crystal; case; functional; remark; result
the gas-phase ion-pair formation e⁻ + WH2Cl → WHCl⁺ + H⁻ + e⁻; -; PBE0-D3(BJ)//ωB97X-D3(BJ); not checked against measurements; thermochemical threshold Eth(0 K) 10.49 eV
OH-terminated amorphous SiO2 (4.1 OH nm⁻²); "reaction O-H* + HfCp(NMe2)3 → O-Hf(C5H5)(NMe2)2* + HNMe2 (HfCp(NMe2)3 = (cyclopentadienyl)tris(dimethylamido)hafnium) at a full inhibitor layer of bis(dimethylamino)dimethylsilane (bound by SiMe2(NMe2)2 + H* → SiC4H12N* + C2H7N; 2.1 per nm²), 1.45 nm² cell, gas at 10 Pa"; transition-state theory on r²SCAN+rVV10; "not checked against measurements; an unconfirmed saddle; includes a rearrangement of the surface; one patch of a glass that a learned potential made; the slab has a lower form; with estimated vibrations"; "base-10 logarithm of the per-site net rate in s⁻¹ at 150 °C, assuming no competing reactions -4.8; base-10 logarithm of the per-site net rate in s⁻¹ at 250 °C, assuming no competing reactions -4.9; base-10 logarithm of the per-site net rate in s⁻¹ at 350 °C, assuming no competing reactions -5.0"